Computed values

MS0 run on α-VIr (space group Cmmm) finished: D(E) averaged from about 0.2 eV below to about 0.2 eV above E_F = 0.463 states/eV per atom, avg. Fermi velocity v_F = 3.009 10⁵ m/s